## Bi₃GaTa₁₂O₃₆ (Cm)
r²SCANh results
net magnetization: 0.00 μB/atom